At the r2SCAN+rVV10 level, trigonal TlSrPuBr6 [P-31c] shows an unsigned on-site spin magnetic moment (Pu, w/ SOC) of 4.64 Bohr magnetons and a total spin mag. moment incl. SO coupling of 4.86 μB per formula unit. At the DFT-r2SCAN level, monoclinic CaSiF6·2H2O [P2_1/c] shows a volume per atom of 10 Å3/atom. At the DFT-r2SCAN level, monoclinic Fe2Ni8Ge [C2/m] shows a ρλ product along the least favorable axis of 12.6 ×10⁻¹⁶ Ω m² and a degree of spin polarization of the current of 75 %. At the r2SCAN+rVV10 level, monoclinic Rb3Zr2P5S18 [Cc] shows a me*[010] of 1.7 m0 and an a-axis electron effective mass of 1.8 m0. According to DFT-r2SCAN, trigonal Y2Pd6Sn [P-3m1] has a second-order elastic constant C11 of 191 GPa, a second-order elastic constant C12 of 93.0 GPa, a second-order elastic constant C13 of 104 GPa, a second-order elastic constant C33 of 158 GPa, a second-order elastic constant C44 of 7.8 GPa and a second-order elastic constant C14 of 8.2 GPa. According to r2SCAN+rVV10, trigonal Fr3IBr2 [P-3m1] has an E_form of -1.9 eV/atom. At the r2SCAN+rVV10 level, monoclinic CsSbSiS4 [P2_1/m] shows a mean Bader basin volume V_Bader of Cs of 38.5 Å3, a mean Bader basin volume V_Bader of Sb of 21.9 Å3, a mean Bader basin volume V_Bader of Si of 5.5 Å3 and a mean Bader basin volume V_Bader of S of 31.9 Å3. At the DFT-r2SCAN level, Ga4O3(BO3)2 [C2/m] shows a b-axis hole effective mass of 4.9 m0 and a hole mass 2° off the ab-plane normal of 7.1 m0.